First-principles data

r²SCAN+SOC predicts that the (100) surface of ZrS in P4/nmm (12.5 Å film) has a surface energy of 1.26 J/m2.
PET-OMAD-S (machine-learned potential) predicts that the (110) surface of ScPt5Zn4 in P4/mmm (8.2 Å film) has a surface energy of 1.52 J/m2.